Calculated properties

r2SCAN predicts that tetragonal Nb3P (P4_2/n, no. 86) has a 4d orbital population per Nb atom (occupied states) of 4.3, a niobium 4d band centre (filled states only, Fermi level at zero) of -2.36 eV, a 3p orbital population per P atom (occupied states) of 3.5 and a phosphorus 3p band centre (filled states only, Fermi level at zero) of -4.97 eV.
r2SCAN predicts that La3Ag2Sn4 (C2/m) has an Im ε_inter at ħω = 3 eV of 16 and an Im ε_inter at ħω = 5 eV of 7.3.